trigonal CsSrInI6 (space group P312, no. 149) / r2SCAN / energy of formation -1.5 eV per atom